DFT results

compound	symmetry	case	theory	remark	result
4H-CSi	P6$_{3}$mc, No. 186	Mg$_\text{Si}$–Mg$_\text{Si}$ center, 4H polytype, charge 0, spin 2, on the hexagonal site of Si and the quasi-cubic site of Si, about C1 symmetry, nucleus: C with 3 Si at 1.84 to 1.85 Å and 1 Mg at 2.11 Å, 3.25 Å from the atom with the most spin	r²SCAN on HSE06 geometries	a state with opposed spins is lower; the ground state is unsure	integrated spin magnetization in the atom's Voronoi volume 0.250 electrons
baddeleyite-type HfO$_{2}$	-	W$_\text{Hf}$–Si$_\text{Hf}$ center, charge -1, spin 1/2, about C1 symmetry, nucleus: Si with 3 O at 1.67 to 1.70 Å, part of the defect, 4.2 Å from the atom with the most spin	DD-PBE0 on HSE06 geometries	may be spin-contaminated	integrated spin magnetization in the atom's Voronoi volume -0.598 electrons
α-quartz O$_{2}$Si	P3$_{2}$21, No. 154	S$_\text{O}$–Al$_\text{Si}$ center, charge +2, spin 1/2, about C1 symmetry, nucleus: S with 1 O at 1.58 Å and 1 Si at 2.35 Å, part of the defect and with the most spin	PBEsol on HSE06 geometries	-	integrated spin magnetization in the atom's Voronoi volume 0.667 electrons
diamond cubic Si	Fd-3m	Au on Si's site next to interstitial vanadium (V, which isn't a vacancy), charge 0, spin 1, about C3v symmetry, nucleus: Si with 4 Si at 2.33 to 2.36 Å, 4.79 Å from the atom with the most spin, mean of 3 alike	r²SCAN on HSE06 geometries	-	integrated spin magnetization in the atom's Voronoi volume 0.005 electrons
ordered Hf$_{0.5}$Zr$_{0.5}$O$_{2}$	Pc, No. 7	V$_\text{O}$–W$_\text{Hf}$ center, polar orthorhombic phase, Hf and Zr in alternate (001) planes, charge +1, spin 1/2, on the O site with 2 Hf and 2 Zr at a mean 2.19 Å, about C1 symmetry, nucleus: Zr with 6 O at 2.03 to 2.34 Å, 3.35 Å from the atom with the most spin	PBEsol on HSE06 geometries	-	integrated spin magnetization in the atom's Voronoi volume 0.012 electrons
zinc blende GaP	-	Mn$_\text{Ga}$, charge 0, spin 2, about C3v symmetry, nucleus: P with 3 Ga at 2.35 to 2.37 Å and 1 Mn at 2.42 Å, 2.42 Å from the atom with the most spin	PBEsol on HSE06 geometries	-	integrated spin magnetization in the atom's Voronoi volume -0.067 electrons
monoclinic O$_{2}$Zr	-	Sc$_\text{Zr}$–C$_\text{O}$ center, charge +1, spin 1, on the O site with 3 Zr at a mean 2.09 Å, about C1 symmetry, nucleus: Zr with 6 O at 2.04 to 2.33 Å and 1 C at 2.46 Å, 2.46 Å from the atom with the most spin	PBEsol on HSE06 geometries	-	integrated spin magnetization in the atom's Voronoi volume 0.098 electrons
wurtzite AlN	P63mc	Pt on Al's site, charge +2, spin 1/2, about Cs symmetry, nucleus: Pt with 4 N at 1.97 to 2.03 Å, part of the defect and with the most spin	hybrid DFT (HSE06)	-	integrated spin magnetization in the atom's Voronoi volume 0.405 electrons; N$_{s}$↑ − N$_{s}$↓ in the atom's PAW sphere -0.002 electrons; p contribution to the site's PAW-sphere spin magnetisation 0.023 electrons; d-projected spin magnetization within the atom's PAW sphere 0.327 electrons